Computed values

Compound, Symmetry, Case, Method, Remark, Result
Ta3Ba2NaO9, P-3m1, "S incorporated on the O sublattice (4-fold site), 1 in 18", SevenNet-l3i5 (machine-learned potential), -, substitutional energy 3.52 eV
Ni2PdCo3(11-20) surface, P3m1, 5.1 Å film, hybrid DFT (HSE06), -, highest spin magnetic moment among all atomic sites 2.313 Bohr magnetons
C15 Mo2Hf, -, "neutral interstitial H atom, 24-atom cell", rMS-RPBEl, -, mean density of states in a window of roughly ±0.4 eV centred on E_F 0.536 states/eV per atom
ScKS2(11-20) surface, R-3m, 9.5 Å film, hybrid DFT (HSE06), -, calculated energy gap 2.75 eV
HfSnS3Se, P-1, -, rVV10, -, calculated maximum gap around the Fermi energy 0.438 eV; calculated gap between the highest occupied and lowest unoccupied levels 0.438 eV
VTi2WC4, C2/m, -, DFT (PBEsol), -, bulk modulus B_0 313 GPa
Au4Y4SiGe3, Cm, -, r2SCAN+SOC, doubtful: it includes the strain energy of another functional's geometry, mixing enthalpy with respect to P63mc YAuSi and P63mc YAuGe 4.365 meV per atom
Pd2Ca4N, I4/mmm, "neutral N self-interstitial, 35-atom cell, from the pure elements", DFT (PBEsol), -, ΔE_f -0.19 eV
Ca2SrO3, P-3m1, -, MACE-MPA-0+D3(BJ) (machine-learned potential), -, bulk modulus B_0 106 GPa
La2CaTe3, P-3m1, "neutral La self-interstitial, 24-atom cell", DFT (r2SCAN), -, mean density of states in a window of roughly ±0.4 eV centred on E_F 0.564 states/eV per atom
Nb2Pt3S6Se4, P3m1, "Al substituting for Nb (next to 6 S), 1 in 6", hybrid DFT (HSE06), -, mean density of states in a window of roughly ±0.4 eV centred on E_F 0.196 states/eV per atom
ScYLa2O6, Pm, "neutral O vacancy (site 3 of 6), 30-atom cell, from the pure elements", hybrid DFT (HSE06), doubtful: it includes the strain energy of another functional's geometry, ΔE_f 6.14 eV